DFT results

- CS14 (R-3m): r²SCAN+D3(BJ)-ATM calculated band gap 2.6 eV